{"formula": "Hf4GeC2S", "sg": "#187", "case": "neutral Hf self-interstitial (Hf_i), 32-atom cell, from the pure elements", "xc": "r²SCAN+D3(BJ)-ATM", "remark": "doubtful", "formation energy [eV]": 2.51}
{"formula": "PdAgO3", "sg": "#65", "case": "neutral Ag on the Pd site (Ag_Pd), 30-atom cell, from the pure elements", "xc": "DFT-PBEsol", "formation energy [eV]": 1.73}
{"formula": "LaCu4Al8", "sg": "Immm", "case": "neutral Al interstitial, 26-atom cell, from the pure elements", "xc": "DFT-PBEsol", "remark": "doubtful: a label or description may not fit the structure that was computed", "formation energy [eV]": 2.66}
{"formula": "Ta3TiVC5", "sg": "#160", "case": "neutral Ta vacancy (Vac_Ta) (site 2 of 3), 40-atom cell, from the pure elements", "xc": "mBEEF", "remark": "doubtful: it includes the strain energy of another functional's geometry", "formation energy [eV]": 5.37}
{"formula": "UNi2Al3", "sg": "#65", "case": "neutral Al vacancy (V_Al) (site 2 of 2), 36-atom cell, from the pure elements", "xc": "BEEF-vdW", "remark": "doubtful: it includes the strain energy of another functional's geometry", "formation energy [eV]": 2.32}
{"formula": "Ti8AlC4", "sg": "I4/m", "case": "neutral C vacancy, 26-atom cell, from the pure elements", "xc": "PET-MAD-S 1.6 (machine-learned potential)", "formation energy [eV]": 2.96}
{"formula": "Hf3Zr2S6Te4", "sg": "#1", "case": "neutral Te on the S site (Te_S) (site 6 of 6), 30-atom cell, from the pure elements", "xc": "r²SCAN+D3(BJ)", "formation energy [eV]": 1.25}
{"formula": "GaAl6N3P4", "sg": "#160", "case": "neutral Al vacancy (V_Al) (site 1 of 6), 42-atom cell, from the pure elements", "xc": "MACE-MPA-0 (machine-learned potential)", "formation energy [eV]": 3.88}
{"formula": "CoCuAl4", "sg": "#156", "case": "neutral Cu on the Al site (Cu_Al) (next to 6 Al, 3 Co and 3 Cu), 24-atom cell, from the pure elements", "xc": "PET-OMat-S (machine-learned potential)", "formation energy [eV]": 0.55}
{"formula": "La3Sb2S", "sg": "P-3m1", "case": "neutral Sb interstitial, 24-atom cell, from the pure elements", "xc": "MS-PBEl", "remark": "doubtful: it includes the strain energy of another functional's geometry", "formation energy [eV]": 1.79}
{"formula": "LaCuPdSb2", "sg": "#129", "case": "neutral Cu on the Sb site (Cu_Sb) (4-fold site), 40-atom cell, from the pure elements", "xc": "DFT (r2SCAN)", "formation energy [eV]": 0.38}
{"formula": "In6Se3S2", "sg": "#12", "case": "neutral In vacancy (V_In) (next to 3 S), 33-atom cell, from the pure elements", "xc": "DFT-PBEsol", "formation energy [eV]": 0.63}
{"formula": "RuNi6Cu", "sg": "#123", "case": "neutral Ru vacancy (V_Ru), 32-atom cell, from the pure elements", "xc": "DFT (r2SCAN)", "remark": "doubtful: it includes the strain energy of another functional's geometry", "formation energy [eV]": 1.03}
{"formula": "Sc6AlN7", "sg": "#148", "case": "neutral Sc vacancy (V_Sc), 28-atom cell, from the pure elements", "xc": "r²SCAN+D3(BJ)-ATM", "formation energy [eV]": 10.21}
{"formula": "BaPdTe", "sg": "#187", "case": "neutral Ba vacancy (V_Ba) (site 2 of 2), 36-atom cell, from the pure elements", "xc": "hybrid DFT (HSE06)", "remark": "doubtful: it includes the strain energy of another functional's geometry", "formation energy [eV]": 4.07}
{"formula": "RuAl12", "sg": "#204", "case": "neutral Ru on the Al site (Ru_Al), 26-atom cell, Al-rich", "xc": "DFT (r2SCAN)", "formation energy [eV]": 1.50}
{"formula": "Mg9In4", "sg": "#87", "case": "neutral Mg on the In site (Mg_In), 39-atom cell, Mg-rich", "xc": "DFT (r2SCAN)", "formation energy [eV]": 0.04}
{"formula": "In5Te2SeS2", "sg": "#12", "case": "neutral S self-interstitial (S_i), 30-atom cell, from the pure elements", "xc": "DFT-PBEsol", "formation energy [eV]": 0.77}
{"formula": "ScAg2GaS4", "sg": "#82", "case": "neutral Sc vacancy (V_Sc), 32-atom cell, from the pure elements", "xc": "DFT (r2SCAN)", "remark": "doubtful: it includes the strain energy of another functional's geometry", "formation energy [eV]": 7.37}
{"formula": "Ge5S2SeTe2", "sg": "P1", "case": "neutral Ge vacancy (site 4 of 5), 50-atom cell, from the pure elements", "xc": "hybrid DFT (HSE06)", "remark": "doubtful: it includes the strain energy of another functional's geometry", "formation energy [eV]": -0.19}
{"formula": "Ca2Pd3Zn", "sg": "R-3m", "case": "neutral Zn vacancy, 24-atom cell, from the pure elements", "xc": "LAK", "remark": "doubtful: it includes the strain energy of another functional's geometry", "formation energy [eV]": 1.35}
{"formula": "Pb8S4Se3Te", "sg": "#2", "case": "neutral Te on the Pb site (Te_Pb) (site 1 of 4), 32-atom cell, from the pure elements", "xc": "BEEF-vdW", "remark": "doubtful: it includes the strain energy of another functional's geometry", "formation energy [eV]": 2.15}
{"formula": "In5GaP2Sb4", "sg": "#25", "case": "neutral In vacancy (V_In) (site 5 of 5), 24-atom cell, from the pure elements", "xc": "rMS-RPBEl", "remark": "doubtful: it includes the strain energy of another functional's geometry", "formation energy [eV]": 2.55}
{"formula": "Li2PdTeO6", "sg": "R3", "case": "neutral Te-on-Pd antisite, 40-atom cell, from the pure elements", "xc": "SevenNet-l3i5 (machine-learned potential)", "formation energy [eV]": -1.92}